crystal  space group  system  theory  distance from O to its farthest first-shell neighbor [Å]  ε_zz (z normal to the (001) plane) [%]
monoclinic ordered Sn₀.₂₅Si₀.₇₅O₂  C2, monoclinic  +1.5% (001) biaxial strain  PBEsol  1.635  -0.034